| formula | space group | functional | remark | result |
|---|---|---|---|---|
| Ag₃ZnAl₆ | P3̄m1, trigonal | r2SCAN | - | volume 16.2 Å³/atom |
| La₃PdC | C2/m, monoclinic | r2SCAN | - | states at the Fermi level per eV per atom of its element (La 5d) 1.01; states at the Fermi level per eV per atom of its element (La 4f) 0.087; states at the Fermi level per eV per atom of its element (Pd 4d) 0.17; states at the Fermi level per eV per atom of its element (C 2p) 0.18 |
| SrCaGaSi | Amm2, orthorhombic | r2SCAN | - | energy of formation -0.56 eV/atom |
| CaZn₇O₈ | P3m1, trigonal | r2SCAN | - | gap slope with pressure 12.9 meV/GPa; theoretical gap slope with log volume -1.76 eV; hydrostatic bulk modulus 137 GPa |
| PdSbO₄ | P2/c, monoclinic | r2SCAN | - | mean Bader charge (Pd) 1.40 e; mean Bader charge (Sb) 3.02 e; mean Bader charge (O) -1.11 e |
| FeAuSn2 | P-3m1 | r2SCAN | - | colour CIELAB (L*) 84; colour CIELAB (a*) 1; colour CIELAB (b*) 1; colour CIELAB (C*) 1 |
| Li₄(OH)₃Cl | P2₁/m, monoclinic | r2SCAN | - | hole mass (along b) 6.5 m_e; hole mass (normal to the bc plane) 11 m_e; hole mass (along c) 38 m_e |
| Sn₂PoSe₆ | C2/m, monoclinic | r2SCAN+rVV10 | - | electron mass (at 20° from the normal to the bc plane) 0.28 m_e; electron mass (along b) 0.47 m_e; electron mass (at 20° from c) 0.74 m_e |
| MgRhIn₅ | P4/mmm, tetragonal | r2SCAN | metallic, and in good metals electrons carry most of the heat | bulk over shear modulus 7.13; longitudinal sound speed 3.20 km/s; transverse sound speed 1.10 km/s; mean sound speed 1.25 km/s; Debye temperature 132 K; minimum lattice thermal conductivity 0.38 W/(m K) |
| Ta₃W₄Mo₂ | P3̄m1, trigonal | r2SCAN | - | energy of formation -0.08 eV/atom |
| Li₅MnOF₅ | P6̄m2, hexagonal | r2SCAN+U shifted to the HSE06 gap | - | onset of direct absorption at 1 per μm 3.84 eV; theoretical onset above band gap 0.27 eV; onset of direct absorption at 10 per μm 6.23 eV; direct absorption at 589 nm 0.00 per μm; efficiency of an ideal solar cell 0.5 μm thick by direct absorption 0.2 % |
| BaCu₂Si | Pmmn, orthorhombic | r2SCAN | - | energy of formation -0.29 eV/atom |
| Y2In2Al | C2/m | r2SCAN | - | interband ε2 (3 eV) 15; interband ε2 (5 eV) 8.5 |
| Cs₃K₂PuF₉ | P3̄m1, trigonal | r2SCAN+U | - | net moment 0.27 μB/atom |
| NaBa₄Al₂B₈O₁₈Cl₃ | P4₂nm, tetragonal | r2SCAN shifted to the HSE06 gap | - | refractive index at 589 nm (across c) 1.67; refractive index at 589 nm (along c) 1.69 |
| La₆Ir₃In | P2₁/m, monoclinic | r2SCAN | - | plasma frequency 1.58 eV; rms Fermi velocity 2.22 ×10⁵ m/s; resistivity times mean free path 47.9 ×10⁻¹⁶ Ω m²; lowest plasma frequency 1.34 eV; highest plasma frequency 1.82 eV; resistivity times mean free path along best axis 37.7 ×10⁻¹⁶ Ω m² |
| Ba₂Zn(PO₄)₂ | C2/m, monoclinic | r2SCAN | - | theoretical least direct gap 4.42 eV |
| Cs₃GaS₃ | C2/m, monoclinic | HSE06 | - | theoretical band gap 3.76 eV |
| VP₄O₁₂ | Pbcn, orthorhombic | r2SCAN+U | - | energy of formation -2.35 eV/atom |
| U₂SiO₈·2H₂O | Fddd, orthorhombic | HSE06 | - | theoretical least direct gap 4.07 eV; theoretical band gap with spin-orbit coupling 3.78 eV; theoretical least direct gap with spin-orbit coupling 3.78 eV |
| Hf2CoZn | P4/mmm | r2SCAN | - | nearest neighbours (Hf–Co) 2.76 Å; nearest neighbours (Hf–Zn) 2.84 Å |
| Ca₃Ir₂B | C2/c, monoclinic | r2SCAN | - | mean Bader basin volume (Ca) 14.9 Å³; mean Bader basin volume (Ir) 36.4 Å³; mean Bader basin volume (B) 13.7 Å³ |
| CaMnTe₂ | P3̄m1, trigonal | r2SCAN+rVV10 | - | net moment 0.00 μB/atom |
| 1T-Sc₂CCl₂ | P3̄m1, trigonal | r2SCAN+rVV10 | - | mean electron mass 0.62 m_e |